{"formula": "CoAg", "sg": "R-3m", "xc": "MACE-MPA-0 (machine-learned potential)", "cell volume per atom [Å^3/atom]": 14.6}